- BaLaCuSe<sub>3</sub> [Cmcm]: HSE06 magnetic moment 0.0 Bohr magnetons per atom